Computed values

compound & space group & case & theory & remark & result \\
\hline
amorphous SiO2 with one OH group to six Si, containing one interstitial Ag atom & - & charge +1, Fermi level at the gap centre, ⟨lowest-energy site⟩ averaged over the simulation cells & HSE06 on r²SCAN geometries & not checked against measurements; the glass is a bond-switching model & solution energy (against a free Ag atom) -1.42 eV \\
niobium disilicide (NbSi2) & P6222, hexagonal & Ge interstitial defect & optB86b-vdW on r²SCAN geometries & not checked against measurements; it pushes an atom of Si off its site & solution energy (against bulk Ge) 3.54 eV \\
additional rhodium atom in the amorphous Ta2O5 matrix & - & in the 0 charge state, mean over the most stable site of each cell & r²SCAN+rVV10 on r²SCAN geometries & not checked against measurements; a learned potential made the glass & solution energy (against bulk Rh) 2.21 eV; solution energy (against a free Rh atom) -3.57 eV \\
additional titanium atom in the amorphous Al3O3N matrix & - & charge +3, Fermi level at the gap centre, ⟨lowest-energy site⟩ averaged over the simulation cells & PBEsol on r²SCAN geometries & not checked against measurements; a learned potential made the glass; the glass settled further in some cells & solution energy (against bulk Ti) -0.17 eV; solution energy (against a free Ti atom) -5.99 eV \\
tungsten mononitride (WN) & Pm-3m, cubic & Ir substituting for N, element-rich limits at μ_i = μ_i(pure element) or where a vacancy formation energy reaches zero, other compounds neglected & r2SCAN meta-GGA & not checked against measurements & solution energy (W-rich, Ir from bulk Ir) 3.32 eV; solution energy (N-rich, Ir from bulk Ir) 4.27 eV \\
amorphous Al3O3N & - & one Ne atom, at one cell's lowest site, centred 2.22 Å from the nearest atom of the undisturbed glass, closest contact Ne to O 2.39 Å & r²SCAN on r²SCAN+rVV10 geometries & not checked against measurements; a learned potential made the glass & solution energy (from the free gas, negative if bound) 0.76 eV \\
platinum (Pt) & Fm-3m, cubic & vacancy-trapped phosphorus, P coordinated by 8 Pt, vacancy formation energy included, P referenced to gas-phase P2 & r2SCAN meta-GGA & not checked against measurements; run without spin, though r2SCAN would give the crystal moments & solution energy (without zero-point energy) -0.95 eV; solution energy (with zero-point energy) -0.93 eV \\
tantalum heminitride (Ta2N) & P-31m, trigonal & C bound to the N vacancy, ground-state N site, CN of C = 6 Ta, including the cost of creating the vacancy, C delivered from CH4 with H2 evolved, N to its elemental state & PBEsol on rescaled r²SCAN geometries & not checked against measurements & solution energy (without zero-point energy) 2.31 eV; solution energy (with zero-point energy from r2SCAN) 1.78 eV \\
additional Y atom in porous low-k organosilicate (SiCOH) containing two CH3 groups for every three Si & - & charge +2, Fermi level at the gap centre, ⟨lowest-energy site⟩ averaged over the simulation cells & r²SCAN+rVV10 on r²SCAN geometries & not checked against measurements; the glass is a bond-switching model & solution energy (against bulk Y) 0.89 eV; solution energy (against a free Y atom) -3.44 eV \\
rhodium monosilicide (RhSi) & Pnma, orthorhombic & Ag substituting for Si & r2SCAN meta-GGA & not checked against measurements & solution energy (against bulk Ag and bulk Si) 3.48 eV \\
additional niobium atom in the amorphous Cu50Zr50 matrix & - & starting positions at the largest voids, after relaxation, mean over sites & PBEsol on r²SCAN geometries & not checked against measurements; a learned potential made the glass & solution energy (against bulk Nb) 1.01 eV \\
AlNTi2 & P63/mmc, hexagonal & Na substituting for Al & optB86b-vdW on r²SCAN geometries & not checked against measurements & solution energy (against bulk Na and bulk Al) 3.01 eV \\
W2C & P-31m & Ir on C's site, the lowest of the inequivalent sites & PBEsol on r²SCAN geometries & not checked against measurements & solution energy (against bulk Ir and diamond) 4.81 eV \\
Ti3SiC2 & P63/mmc & Ga on C's site & optB86b-vdW on r²SCAN geometries & not checked against measurements & solution energy (against bulk Ga and diamond) 4.43 eV \\
additional germanium atom in the amorphous Ta2O5 matrix & - & charge +2, Fermi level at the gap centre, ⟨lowest-energy site⟩ averaged over the simulation cells & r2SCAN meta-GGA & not checked against measurements; a learned potential made the glass & solution energy (against bulk Ge) -0.73 eV; solution energy (against a free Ge atom) -4.61 eV \\
RuTi & Pm-3m, cubic & Sc substituting for Ti & r2SCAN meta-GGA & not checked against measurements & solution energy (against bulk Sc and bulk Ti) 0.30 eV \\